Relaxed structures from a DFT study of an ordered monolayer of the carboxylic acid C13H26O2 (R-COOH → RCOO* + ½ H2, R = dodecyl) on bare ZrN(100)

They can include metastable forms, forms that only their symmetry keeps from distorting, and reference structures, such as a clean host or a free molecule. Many lattices were held, and may come from another functional. Learned potentials proposed many of the starting structures, and made any amorphous part.

A slab (13 C, 25 H, 8 N, 2 O and 8 Zr atoms), relaxed in rev-vdW-DF2 with the first 8 atoms held:
56
Lattice="4.4883 0.8977 0 -0.8977 4.4883 0 0 0 42" pbc="T T F"
N 0 0 1
Zr 2.244 0.449 1
Zr -0.449 2.244 1
N 1.795 2.693 1
Zr 0 0 3.289
N 2.244 0.449 3.289
N -0.449 2.244 3.289
Zr 1.795 2.693 3.289
N 0.003 0.002 5.647
N 1.793 2.69 5.647
Zr 4.037 3.143 5.576
Zr 1.348 4.936 5.574
N 4.012 3.16 7.835
N 1.372 4.921 7.826
Zr 1.796 2.689 7.914
Zr -0.894 4.489 7.917
O 0.195 0.46 10.051
O 1.434 2.353 10.07
C 0.621 1.53 10.614
H 3.527 3.192 11.71
C 0.03 1.863 11.96
H 1.022 3.758 12.268
H -0.181 0.917 12.488
C 0.806 2.838 12.841
H 1.785 2.402 13.112
H 3.535 4.513 13.826
C 0.02 3.17 14.11
H 1.894 0.565 14.559
H -0.229 2.23 14.641
C 0.741 4.108 15.078
H 1.705 3.657 15.381
H 4.329 1.275 16.013
C -0.093 4.417 16.322
H 1.762 1.806 16.825
H -0.354 3.465 16.826
C 1.493 0.853 17.325
H 1.553 4.888 17.648
H 4.161 2.499 18.224
C 0.63 1.149 18.551
H 0.357 0.193 19.042
H 1.576 3.022 19.085
C 1.298 2.066 19.574
H 2.249 1.611 19.911
H -0.534 2.816 20.449
C 0.415 2.356 20.787
H 0.13 1.399 21.266
H 1.358 4.222 21.353
C 1.074 3.261 21.827
H 2.023 2.801 22.165
H -0.755 4.012 22.696
C 0.184 3.54 23.038
H -0.112 2.577 23.497
H 2.037 0.912 23.66
C 0.853 4.425 24.088
H 1.771 3.953 24.478
H 0.184 4.617 24.942

A slab (13 C, 25 H, 8 N, 2 O and 8 Zr atoms), relaxed in rev-vdW-DF2 with the first 8 atoms held:
56
Lattice="4.4883 0.8977 0 -0.8977 4.4883 0 0 0 42" pbc="T T F"
N 0 0 1
Zr 2.244 0.449 1
Zr -0.449 2.244 1
N 1.795 2.693 1
Zr 0 0 3.289
N 2.244 0.449 3.289
N -0.449 2.244 3.289
Zr 1.795 2.693 3.289
N 0.003 0.003 5.647
N 1.794 2.69 5.647
Zr 4.037 3.143 5.576
Zr 1.348 4.936 5.573
N 4.012 3.16 7.835
N 1.371 4.919 7.826
Zr 0.004 0 7.914
Zr 1.797 2.69 7.916
O 0.172 0.467 10.069
O 1.445 2.337 10.05
C 0.617 1.536 10.61
H 3.791 3.614 11.692
C 0.073 1.961 11.951
H 3.183 1.222 12.253
H 0.865 2.516 12.484
C 3.945 1.776 12.831
H 0.229 0.141 13.117
H 2.548 3.12 13.786
C 3.323 2.388 14.087
H 1.94 0.778 14.529
H -0.395 2.08 14.625
C 2.713 1.375 15.054
H 2.591 5.14 15.372
H 1.316 2.755 15.962
C 2.097 2.039 16.286
H 0.726 0.441 16.795
H 2.872 2.651 16.791
C 1.499 1.059 17.293
H 1.384 4.84 17.629
H 0.099 2.458 18.17
C 0.886 1.755 18.509
H 1.659 2.382 18.996
H 4.015 1.057 19.055
C 0.296 0.794 19.54
H 0.187 4.586 19.886
H 3.375 3.092 20.399
C 4.169 2.402 20.745
H 0.45 2.147 21.219
H 2.823 0.807 21.323
C 3.595 1.45 21.792
H 3.492 5.249 22.137
H 2.183 2.844 22.648
C 2.987 2.169 22.997
H 3.755 2.824 23.451
H 1.655 0.56 23.627
C 2.436 1.213 24.054
H 2.333 5.05 24.452
H 1.991 1.759 24.9

A slab (13 C, 25 H, 8 N, 2 O and 8 Zr atoms), relaxed in rev-vdW-DF2 with the first 8 atoms held:
56
Lattice="4.4883 0.8977 0 -0.8977 4.4883 0 0 0 42" pbc="T T F"
N 0 0 1
Zr 2.244 0.449 1
Zr -0.449 2.244 1
N 1.795 2.693 1
Zr 0 0 3.289
N 2.244 0.449 3.289
N -0.449 2.244 3.289
Zr 1.795 2.693 3.289
N 4.485 0.899 5.647
Zr -0.449 2.245 5.574
N 1.798 2.69 5.647
Zr 1.344 4.934 5.576
N -0.433 2.268 7.826
N 1.327 4.908 7.835
Zr -0.001 0.003 7.916
Zr 1.798 2.692 7.915
O 4.024 1.084 10.05
O 2.129 2.318 10.068
C 2.944 1.494 10.606
H 1.23 4.385 11.643
C 2.587 0.866 11.929
H 0.717 1.894 12.269
H 2.627 5.097 12.451
C 1.632 1.639 12.833
H 2.092 2.598 13.135
H -0.102 4.365 13.766
C 1.283 0.821 14.077
H 2.219 0.516 14.587
H 3.944 2.772 14.584
C 0.391 1.547 15.082
H 0.895 2.473 15.419
H 3.099 5.162 15.959
C 0.048 0.683 16.295
H 0.988 0.317 16.755
H 2.786 2.708 16.899
C 3.709 2.3 17.359
H -0.214 2.28 17.73
H 2.721 0.553 18.168
C 3.334 1.399 18.535
H 4.254 0.943 18.953
H 1.685 2.62 19.231
C 2.584 2.125 19.651
H 3.22 2.94 20.048
H 1.491 0.416 20.403
C 2.165 1.202 20.796
H 3.057 0.668 21.18
H 0.597 2.483 21.566
C 1.477 1.929 21.95
H 2.162 2.699 22.358
H 0.337 0.24 22.665
C 1.035 0.995 23.076
H 1.911 0.427 23.442
H 3.981 3.198 23.904
C 0.372 1.725 24.243
H 1.071 2.437 24.712
H 0.034 1.023 25.022

A slab (8 N and 8 Zr atoms), relaxed in rev-vdW-DF2 with the first 8 atoms held:
16
Lattice="4.4883 0.8977 0 -0.8977 4.4883 0 0 0 42" pbc="T T F"
N 0 0 1
Zr 2.244 0.449 1
Zr -0.449 2.244 1
N 1.795 2.693 1
Zr 0 0 3.289
N 2.244 0.449 3.289
N -0.449 2.244 3.289
Zr 1.795 2.693 3.289
N 0 0 5.607
Zr 2.244 0.449 5.602
Zr -0.449 2.244 5.602
N 1.795 2.693 5.607
Zr 0 0 7.802
Zr 1.795 2.694 7.802
N 2.244 0.449 7.944
N -0.449 2.245 7.945

A slab (26 C, 50 H, 20 N, 4 O and 20 Zr atoms), relaxed in rev-vdW-DF2 with the first 20 atoms held:
120
Lattice="-3.5906 6.2836 0 -6.2836 -3.5906 0 0 0 42" pbc="T T F"
Zr -6.732 -1.347 1
N -4.488 -0.898 1
Zr -2.244 -0.449 1
N 0 0 1
N -7.181 0.898 1
Zr -4.937 1.346 1
N -2.693 1.795 1
Zr -7.63 3.142 1
N -5.386 3.591 1
Zr -3.142 4.04 1
N -6.732 -1.347 3.289
Zr -4.488 -0.898 3.289
N -2.244 -0.449 3.289
Zr 0 0 3.289
Zr -7.181 0.898 3.289
N -4.937 1.346 3.289
Zr -2.693 1.795 3.289
N -7.63 3.142 3.289
Zr -5.386 3.591 3.289
N -3.142 4.04 3.289
Zr -6.728 -1.33 5.574
N -4.491 -0.899 5.642
Zr -2.262 -0.444 5.575
N -0.001 -0.001 5.621
N -7.183 0.9 5.633
Zr -4.934 1.347 5.588
Zr -7.613 3.138 5.571
N -5.384 3.592 5.64
Zr -3.147 4.02 5.572
N -2.691 1.793 5.651
N -6.704 -1.363 7.839
N -2.231 -0.421 7.839
N -7.647 3.116 7.838
N -3.172 4.048 7.837
Zr -3.592 6.28 7.76
Zr -4.479 -0.906 7.911
Zr -7.188 0.893 7.893
N -4.934 1.349 7.91
Zr -2.686 1.81 7.928
Zr -5.398 3.59 7.909
O -7.46 0.505 10.022
O -4.082 -1.157 10.084
O -2.281 2.125 10.121
O -5.75 3.932 10.057
C -7.868 -0.53 10.649
C -3.044 -1.647 10.651
H -0.927 -0.394 11.759
H -5.665 0.508 11.807
C -2.826 -1.356 12.119
C -7.451 -0.651 12.102
H -6.985 -1.647 12.22
H -4.379 4.213 12.304
H -3.433 -0.475 12.383
C -6.492 0.458 12.537
H -7.008 1.433 12.469
C -4.941 5.15 12.466
H -2.084 2.915 12.722
H -6.818 4.071 12.698
H -4.141 1.433 13.521
H -9.132 3.012 13.502
C -1.161 -0.631 13.896
C -5.919 0.274 13.939
H -5.409 -0.708 14.008
H -1.746 0.3 14.035
H -8.997 1.388 14.192
C -4.928 1.383 14.301
C -9.575 2.331 14.257
H -5.447 2.361 14.263
H -5.177 4.917 14.608
H -6.734 0.248 14.69
H -2.49 2.353 15.247
H -7.511 3.908 15.248
C -9.405 2.942 15.648
H -6.405 -2.406 15.708
H -3.761 0.228 15.71
C -4.277 1.207 15.671
H -7.363 2.303 15.981
C -3.283 2.315 16.02
C -7.952 3.24 16.016
H -3.797 3.296 15.978
H -5.065 1.167 16.449
H -3.556 5.848 16.404
H -7.139 -0.297 16.996
H -5.902 4.85 16.99
C -4.207 -2.397 17.392
H -4.798 -1.461 17.425
H -2.123 1.16 17.434
C -2.641 2.138 17.396
H -8.456 0.635 17.723
H -5.757 3.254 17.741
C -7.938 -0.343 17.761
C -6.346 4.192 17.763
H -3.438 2.092 18.164
H -8.238 3.219 18.159
H -4.293 5.811 18.743
H -5.523 0.639 18.756
C -2.603 -1.431 19.133
C -7.304 -0.527 19.14
H -6.779 -1.501 19.174
H -3.184 -0.489 19.152
C -6.329 0.588 19.514
H -6.852 1.563 19.468
H -4.158 4.204 19.468
C -4.741 5.145 19.507
H -1.82 3.006 19.906
H -6.644 4.199 19.906
H -3.927 1.627 20.529
H -8.915 3.107 20.521
H -5.166 -0.549 20.937
C -0.987 -0.501 20.887
C -5.703 0.416 20.899
H -1.547 0.452 20.916
H -8.83 1.496 21.27
C -4.748 1.553 21.262
C -9.399 2.441 21.255
H -5.273 2.523 21.271
H -5.046 5.129 21.647
H -6.507 0.349 21.656
H -9.3 2.909 22.247
H -4.295 1.406 22.255

A slab (26 C, 50 H, 20 N, 4 O and 20 Zr atoms), relaxed in rev-vdW-DF2 with the first 20 atoms held:
120
Lattice="0 11.6696 0 -4.4883 -0.8977 0 0 0 42" pbc="T T F"
Zr -2.244 -0.449 1
N 0 0 1
N -2.693 1.795 1
Zr -0.449 2.244 1
Zr -3.142 4.04 1
N -0.898 4.488 1
N -3.591 6.284 1
Zr -1.346 6.732 1
Zr -4.04 8.528 1
N -1.795 8.977 1
N -2.244 -0.449 3.289
Zr 0 0 3.289
Zr -2.693 1.795 3.289
N -0.449 2.244 3.289
N -3.142 4.04 3.289
Zr -0.898 4.488 3.289
Zr -3.591 6.284 3.289
N -1.346 6.732 3.289
N -4.04 8.528 3.289
Zr -1.795 8.977 3.289
N -2.689 1.792 5.638
Zr -0.441 2.229 5.562
Zr -3.136 4.041 5.585
N -0.892 4.489 5.615
N -3.587 6.287 5.643
Zr -1.346 6.747 5.563
Zr -4.049 8.529 5.575
N -1.804 8.979 5.641
Zr -2.25 11.216 5.576
N -0.005 11.664 5.645
N -0.424 2.265 7.826
Zr -0.885 4.49 7.773
N -1.318 6.72 7.828
N -4.078 8.537 7.829
N -2.272 11.198 7.833
Zr -0.019 0.002 7.91
Zr -2.687 1.797 7.898
N -3.129 4.043 7.905
Zr -3.583 6.281 7.909
Zr -1.81 8.968 7.9
O -2.107 8.566 10.033
O -0.384 0.329 10.068
O -2.235 1.632 10.06
O -3.325 6.663 10.08
C -1.233 1.089 10.644
C -2.729 7.64 10.652
H -4.146 2.163 11.631
H -1.345 3.565 11.88
C -1.015 1.431 12.097
C -2.737 7.695 12.166
C -0.552 2.892 12.258
H -1.386 9.366 12.253
H -3.081 9.812 12.369
H -0.259 0.748 12.514
H -2.031 6.914 12.514
H -3.734 7.371 12.516
H -1.963 1.283 12.644
C -2.343 9.062 12.715
H -3.321 3.931 13.326
H -0.493 5.368 13.605
C -0.232 3.218 13.717
C -4.217 3.746 13.95
H -3.955 1.608 14.086
H -0.83 10.765 14.138
C -2.209 9.117 14.236
H -1.129 3.04 14.341
H -2.511 -0.42 14.376
H -1.475 8.358 14.571
H -3.168 8.85 14.723
C -1.754 10.503 14.69
H -2.463 5.611 15.115
C -3.887 4.006 15.421
H -4.119 6.161 15.394
C -3.369 5.413 15.719
H -3.134 3.265 15.758
H -0.089 0.614 15.918
H -0.3 4.71 16.036
H -1.751 1.135 16.21
C -1.488 10.658 16.185
C -0.99 0.393 16.526
H -0.735 9.911 16.506
H -2.406 10.433 16.761
H -1.636 7.239 16.955
C -3.052 5.616 17.202
H -3.296 7.768 17.251
H -2.3 4.866 17.518
C -2.541 7.014 17.552
H -3.746 1.323 17.668
H -3.959 5.399 17.801
C -0.661 0.608 18.001
H -0.912 2.757 17.975
C -0.149 2.019 18.294
H -4.388 10.64 18.32
H -1.557 0.403 18.617
H -0.834 8.824 18.846
C -2.227 7.175 19.04
H -2.506 9.32 19.127
H -1.461 6.43 19.333
H -2.896 2.978 19.413
C -1.744 8.573 19.426
H -3.13 6.925 19.631
H -0.063 4.402 19.732
C -4.289 1.357 19.763
C -3.782 2.771 20.045
H -3.523 0.623 20.08
H -0.69 2.052 20.39
H -0.104 10.435 20.747
C -1.45 8.723 20.92
H -1.797 10.872 21.063
H -2.059 4.681 21.179
H -0.667 7.997 21.211
C -1.01 10.137 21.301
C -3.425 3.01 21.512
H -3.733 5.167 21.522
H -2.351 8.445 21.498
H -2.642 2.29 21.817
C -2.949 4.437 21.783
H -4.306 2.785 22.141
H -0.789 10.221 22.377
H -2.69 4.588 22.842

A slab (20 N and 20 Zr atoms), relaxed in rev-vdW-DF2 with the first 20 atoms held:
40
Lattice="0 11.6696 0 -4.4883 -0.8977 0 0 0 42" pbc="T T F"
Zr -2.244 -0.449 1
N 0 0 1
N -2.693 1.795 1
Zr -0.449 2.244 1
Zr -3.142 4.039 1
N -0.898 4.488 1
N -3.591 6.284 1
Zr -1.346 6.732 1
Zr -4.039 8.528 1
N -1.795 8.977 1
N -2.244 -0.449 3.289
Zr 0 0 3.289
Zr -2.693 1.795 3.289
N -0.449 2.244 3.289
N -3.142 4.04 3.289
Zr -0.898 4.488 3.289
Zr -3.591 6.284 3.289
N -1.346 6.732 3.289
N -4.039 8.528 3.289
Zr -1.795 8.977 3.289
Zr -2.244 -0.449 5.581
N 0 0 5.605
N -2.693 1.795 5.605
Zr -0.449 2.243 5.58
Zr -3.142 4.039 5.581
N -0.897 4.488 5.604
N -3.591 6.284 5.605
Zr -1.347 6.733 5.58
Zr -4.04 8.528 5.582
N -1.796 8.977 5.605
Zr 0 0 7.782
Zr -2.693 1.796 7.781
Zr -0.898 4.488 7.781
Zr -3.59 6.283 7.781
Zr -1.795 8.976 7.782
N -2.244 -0.449 7.92
N -0.449 2.244 7.919
N -3.142 4.04 7.92
N -1.346 6.732 7.92
N -4.04 8.528 7.92

A slab (26 C, 50 H, 20 N, 4 O and 20 Zr atoms), relaxed in rev-vdW-DF2 with the first 20 atoms held:
120
Lattice="-3.5906 6.2836 0 -6.2836 -3.5906 0 0 0 42" pbc="T T F"
Zr -6.732 -1.347 1
N -4.488 -0.898 1
Zr -2.244 -0.449 1
N 0 0 1
N -7.181 0.898 1
Zr -4.937 1.346 1
N -2.693 1.795 1
Zr -7.63 3.142 1
N -5.386 3.591 1
Zr -3.142 4.04 1
N -6.732 -1.347 3.289
Zr -4.488 -0.898 3.289
N -2.244 -0.449 3.289
Zr 0 0 3.289
Zr -7.181 0.898 3.289
N -4.937 1.346 3.289
Zr -2.693 1.795 3.289
N -7.63 3.142 3.289
Zr -5.386 3.591 3.289
N -3.142 4.04 3.289
N -6.281 -3.59 5.634
Zr -6.75 -1.341 5.575
N -4.489 -0.898 5.62
Zr -2.228 -0.452 5.571
N -7.178 0.896 5.648
Zr -4.933 1.363 5.575
N -2.695 1.793 5.647
Zr -7.634 3.123 5.571
N -5.386 3.593 5.634
Zr -3.138 4.038 5.589
N -6.721 -1.319 7.844
Zr -4.49 -0.899 7.759
N -2.262 -0.475 7.836
N -4.908 1.331 7.841
N -7.657 3.154 7.836
Zr -0.009 0 7.9
Zr -7.176 0.913 7.925
Zr -2.678 1.786 7.919
Zr -5.392 3.585 7.896
N -3.137 4.037 7.91
O -0.384 0.273 10.032
O -5.661 3.212 10.041
O -6.81 1.265 10.101
O -2.312 1.461 10.112
C -1.325 0.866 10.665
C -6.11 2.184 10.651
H -5.606 -1.649 11.781
H -4.095 3.392 11.933
C -5.739 2.02 12.11
C -1.177 0.877 12.167
H -5.192 1.06 12.172
H -0.872 -0.14 12.466
C -6.362 -1.711 12.586
H -2.137 1.121 12.647
H -6.807 -0.705 12.676
H -6.668 1.868 12.691
C -4.88 3.151 12.671
H -5.493 4.066 12.776
H -3.963 -0.815 13.512
H -2.564 4.135 13.644
H -8.733 3.206 13.722
C -5.655 -2.109 13.881
H -3.678 1.843 13.897
C -4.221 2.801 14.004
C -4.642 -1.068 14.352
C -3.242 3.874 14.482
H -5.171 -0.13 14.609
H -6.399 -2.286 14.682
H -3.794 4.801 14.728
H -4.988 2.622 14.784
H -2.182 -0.136 15.227
H -7.059 1.224 15.325
H -6.832 3.846 15.265
H -1.847 2.519 15.42
C -3.807 -1.529 15.546
C -2.405 3.437 15.683
C -2.838 -0.464 16.058
C -7.708 0.912 16.168
H -4.481 -1.836 16.37
H -3.409 0.435 16.365
H -8.266 1.819 16.47
H -3.075 3.151 16.518
H -0.372 0.481 16.936
H -4.984 4.455 16.915
H -6.252 -0.447 17.012
H -5.232 1.864 17.039
C -1.976 -0.941 17.226
C -6.834 0.439 17.33
C -1.026 0.13 17.759
C -5.883 1.509 17.862
H -2.634 -1.288 18.047
H -1.611 1.016 18.075
H -7.485 0.088 18.156
H -6.467 2.393 18.186
H -3.156 5.056 18.6
H -4.847 -2.506 18.652
H -4.417 0.148 18.686
H -3.432 2.476 18.769
C -3.75 5.933 18.922
C -5.013 1.019 19.02
C -5.506 -2.865 19.467
C -4.079 2.09 19.582
H -4.402 5.569 19.741
H -6.1 -1.986 19.782
H -5.665 0.643 19.833
H -4.677 2.955 19.927
H -7.636 2.071 20.318
H -2.597 0.733 20.377
H -6.646 4.416 20.396
H -7.906 -0.513 20.515
C -8.237 2.942 20.638
C -3.202 1.589 20.73
C -7.317 4.033 21.184
C -2.284 2.67 21.297
H -8.897 2.574 21.445
H -3.85 1.191 21.533
H -4.309 -1.394 21.561
H -2.868 3.513 21.703
H -6.687 3.663 22.009
H -1.646 2.281 22.106

A slab (13 C, 25 H, 12 N, 2 O and 12 Zr atoms), relaxed in rev-vdW-DF2 with the first 12 atoms held:
64
Lattice="-3.5906 6.2836 0 -4.4883 -0.8977 0 0 0 42" pbc="T T F"
Zr -2.244 -0.449 1
N 0 0 1
Zr -4.937 1.347 1
N -2.693 1.795 1
N -5.386 3.591 1
Zr -3.142 4.04 1
N -2.244 -0.449 3.289
Zr 0 0 3.289
N -4.937 1.347 3.289
Zr -2.693 1.795 3.289
Zr -5.386 3.591 3.289
N -3.142 4.04 3.289
Zr -2.251 -0.436 5.562
Zr -4.931 1.334 5.562
N -2.691 1.798 5.644
N -5.387 3.589 5.616
Zr -3.143 4.039 5.581
N -3.595 6.281 5.641
N -4.915 1.367 7.828
Zr -5.389 3.592 7.778
N -5.858 5.816 7.831
Zr -2.689 1.793 7.91
N -3.145 4.04 7.907
Zr -3.6 6.279 7.905
O -0.379 0.319 10.055
O -2.221 1.633 10.079
C -1.189 1.117 10.635
H -5.054 1.711 11.959
H -3.421 -0.27 12.069
C -5.366 0.65 12.052
H -4.2 5.045 12.387
H -1.82 1.565 12.625
C -4.279 -0.159 12.754
H -6.368 3.809 13.234
C -3.831 5.644 13.242
H -3.921 0.42 13.624
H -3.511 2.89 13.829
H -4.685 5.763 13.936
C -7.189 3.998 13.952
C -3.122 3.58 14.604
H -5.622 1.824 14.684
H -6.761 4.658 14.733
H -2.781 0.9 15.29
H -3.966 3.767 15.295
C -1.981 2.906 15.371
H -0.411 0.695 16.085
C -2.379 1.597 16.05
H -6.087 2.714 16.134
H -5.711 5.219 16.696
C -1.236 0.902 16.793
H -3.214 1.787 16.751
H -3.325 4.915 17.456
C -5.263 5.883 17.462
H -5.304 0.689 17.556
H -5.047 3.179 18.017
H -2.484 -0.185 18.183
C -4.139 5.129 18.175
C -4.614 3.821 18.808
H -2.679 2.808 18.862
H -3.695 5.779 18.954
C -3.515 3.051 19.539
H -5.444 4.036 19.506
H -3.895 2.105 19.956
H -3.102 3.644 20.372

A slab (13 C, 25 H, 12 N, 2 O and 12 Zr atoms), relaxed in rev-vdW-DF2 with the first 12 atoms held:
64
Lattice="-3.5906 6.2836 0 -4.4883 -0.8977 0 0 0 42" pbc="T T F"
Zr -2.244 -0.449 1
N 0 0 1
Zr -4.937 1.347 1
N -2.693 1.795 1
N -5.386 3.591 1
Zr -3.142 4.04 1
N -2.244 -0.449 3.289
Zr 0 0 3.289
N -4.937 1.347 3.289
Zr -2.693 1.795 3.289
Zr -5.386 3.591 3.289
N -3.142 4.04 3.289
N -4.485 -0.896 5.641
Zr -4.936 1.346 5.582
N -2.693 1.795 5.617
N -5.389 3.588 5.643
Zr -3.149 4.051 5.561
Zr -5.829 5.821 5.562
N -2.223 -0.432 7.832
Zr -2.691 1.793 7.778
N -3.166 4.018 7.826
Zr -4.481 -0.894 7.906
N -4.936 1.345 7.907
Zr -5.392 3.593 7.911
O -5.867 3.742 10.079
O -7.709 5.053 10.055
C -6.909 4.24 10.63
H -3.086 3.613 11.892
C -2.761 4.665 12.027
H -4.705 5.587 12.05
H -3.924 0.264 12.394
H -6.317 3.718 12.615
C -3.849 5.466 12.735
C -4.297 -0.344 13.241
H -1.763 1.483 13.237
H -4.211 4.876 13.597
H -4.618 2.403 13.828
H -3.445 -0.472 13.936
C -0.94 1.297 13.953
C -5.012 1.716 14.604
H -1.365 0.635 14.735
H -2.514 3.467 14.67
H -4.171 1.532 15.3
H -5.369 4.402 15.271
C -6.157 2.392 15.361
C -5.764 3.705 16.035
H -2.053 2.587 16.127
H -3.25 5.495 16.073
H -2.448 0.083 16.676
H -4.927 3.522 16.735
C -6.91 4.395 16.779
C -6.478 5.701 17.445
H -4.835 0.365 17.452
H -2.836 4.607 17.545
H -3.121 2.119 17.986
C -4.012 0.164 18.164
H -5.661 5.49 18.161
C -3.545 1.482 18.785
H -5.489 2.476 18.839
H -4.443 -0.485 18.952
H -2.71 1.279 19.481
C -4.646 2.251 19.513
H -4.272 3.208 19.912
H -5.046 1.669 20.36

A slab (13 C, 25 H, 12 N, 2 O and 12 Zr atoms), relaxed in rev-vdW-DF2 with the first 12 atoms held:
64
Lattice="-3.5906 6.2836 0 -4.4883 -0.8977 0 0 0 42" pbc="T T F"
Zr -2.244 -0.449 1
N 0 0 1
Zr -4.937 1.347 1
N -2.693 1.795 1
N -5.386 3.591 1
Zr -3.142 4.04 1
N -2.244 -0.449 3.289
Zr 0 0 3.289
N -4.937 1.347 3.289
Zr -2.693 1.795 3.289
Zr -5.386 3.591 3.289
N -3.142 4.04 3.289
Zr -2.245 -0.448 5.582
Zr -4.943 1.358 5.562
N -2.696 1.793 5.644
N -5.383 3.592 5.639
Zr -3.135 4.026 5.561
N -3.591 6.282 5.617
Zr -0.001 0 7.78
N -4.958 1.326 7.831
N -3.119 4.059 7.826
N -2.246 -0.449 7.91
Zr -2.701 1.791 7.91
Zr -5.381 3.588 7.9
O -3.066 2.12 10.072
O -4.924 3.415 10.058
C -3.905 2.901 10.638
H -6.916 4.11 11.466
H -4.144 5.404 11.727
C -3.649 3.319 12.064
C -3.295 4.817 12.125
H -2.826 2.713 12.472
H -4.559 3.129 12.664
H -2.613 -0.236 12.984
H -4.303 0.192 13.277
C -7.455 4.37 13.547
C -3.474 -0.439 13.653
H -6.627 3.749 13.944
H -3.835 5.07 14.208
H -1.84 1.636 14.57
H -3.523 2.086 14.879
C -3.12 -0.032 15.085
C -2.704 1.431 15.234
H -5.893 5.602 15.454
H -3.986 -0.234 15.746
H -5.544 2.582 16.153
H -2.737 3.93 16.46
C -2.338 1.814 16.668
C -1.918 3.276 16.819
H -1.52 1.158 17.026
H -3.202 1.61 17.332
H -4.789 4.452 17.719
H -6.473 4.879 18.047
C -6.041 2.768 18.251
C -5.64 4.236 18.396
H -5.213 2.124 18.608
H -2.411 3.453 18.918
H -0.449 0.072 19.276
H -2.131 0.476 19.685
C -5.26 4.631 19.823
C -1.285 -0.179 19.951
H -4.421 3.995 20.163
H -6.106 4.407 20.5
H -0.973 0.075 20.977

A slab (12 N and 12 Zr atoms), relaxed in rev-vdW-DF2 with the first 12 atoms held:
24
Lattice="-3.5906 6.2836 0 -4.4883 -0.8977 0 0 0 42" pbc="T T F"
Zr -2.244 -0.449 1
N 0 0 1
Zr -4.937 1.347 1
N -2.693 1.795 1
N -5.386 3.591 1
Zr -3.142 4.04 1
N -2.244 -0.449 3.289
Zr 0 0 3.289
N -4.937 1.347 3.289
Zr -2.693 1.795 3.289
Zr -5.386 3.591 3.289
N -3.142 4.04 3.289
Zr -2.244 -0.449 5.58
N 0 0 5.606
Zr -4.937 1.346 5.579
N -2.693 1.796 5.606
N -5.386 3.59 5.606
Zr -3.142 4.04 5.578
Zr 0 0 7.785
Zr -2.692 1.794 7.785
Zr -5.386 3.591 7.785
N -2.244 -0.449 7.925
N -4.937 1.347 7.923
N -3.141 4.039 7.923
